NbSiSe₂Br₆ (P1) by HSE → calculated E_g 1.9 eV
AgTiO₂F (I4/mcm) by HSE → calculated E_g 2.8 eV
RbBa₂Br₅ (rubidium barium bromide) (I4/mcm) by GGA-PBE → calculated E_g 4.3 eV
AgAuSe (silver gold selenide) (Pnma) by HSE → calculated E_g 1.2 eV
Al₃(BO₃)₂F₃ (R32) by HSE → calculated E_g 7.6 eV
FeRhO₃ (iron rhodium oxide) (P6₃/mmc) by r2SCAN+U → calculated E_g 0.8 eV
Tl₂Sn₃Te₁₀ (thallium tin telluride) (I422) by HSE → calculated E_g 0.6 eV
K₂SO₄ (Pnma) by r2SCAN+rVV10 → calculated E_g 6.4 eV
KCaBr₃ (potassium calcium bromide) (Cmcm) by r2SCAN+rVV10 → calculated E_g 5.0 eV
NdPS4 (I41/acd) by r²SCAN (remark: 4f levels left out) → calculated E_g 2.7 eV
Zn₃MnS₄ (zinc manganese sulfide) (I4̄2m) by r²SCAN → calculated E_g 2.5 eV
Fr2NaLaCl6 (R3) by r2SCAN0 → calculated E_g 7.2 eV
BaSi₂O₅ (Cmc2₁) by GGA-PBE → calculated E_g 4.5 eV
Li₂InAlS₄ (lithium indium aluminum sulfide) (I4̄) by r²SCAN → calculated E_g 3.5 eV
Na₄CdP₂ (sodium cadmium phosphide) (R3̄m) by HSE → calculated E_g 1.4 eV
SiO2 (I-42d) by HSE → calculated E_g 7.4 eV [experiment: SiO2 (quartz, P3121): band gap = 9.0 eV (approximate)]